Simulation summary

monoclinic MgSbO2Cl (space group P2_1/m, No. 11) by DD-r2SCANH with spin-orbit coupling => theoretical band gap 5.23 eV
rhombohedral K4CaI6 (space group R-3c, No. 167) by HSE06 => theoretical band gap 4.82 eV
rhombohedral Sr6ScGa(BO3)6 (space group R-3, No. 148) by DD-r2SCANH with spin-orbit coupling => theoretical band gap 8.53 eV
monoclinic Cd2Sn2As3P (space group C2, No. 5) by HSE06 => theoretical band gap 0.44 eV
tetragonal Cu16Mg7TiSn8Te32 (space group I-42m, No. 121) by r2SCAN+rVV10 => theoretical band gap 0.00 eV
monoclinic Mg18Hg17GaS36 (space group C2, No. 5) by r2SCANh => theoretical band gap 0.00 eV
PdHf6Mo11O48 (space group Cm) by HSE06 => theoretical band gap 2.36 eV
PbTi2O6 (space group Pbcn) by HSE06 with spin-orbit coupling => theoretical band gap 3.31 eV